monoclinic HfO2 (P21/c), Ca on Hf's site next to F on O's site, charge 0, spin 1/2, on the O site with 3 Hf at a mean 2.08 Å, about C1 symmetry, nucleus: Hf with 7 O at 2.04 to 2.24 Å, 3.19 Å from the atom with the most spin by HSE06 hybrid DFT (remark: this charge is never the stable one; the isotropic part lacks core polarization) -> principal ¹⁷⁷Hf hyperfine value (smallest in size) -5.59 MHz, principal ¹⁷⁷Hf hyperfine value (middle in size) -5.62 MHz, principal ¹⁷⁷Hf hyperfine value (largest in size) -6.33 MHz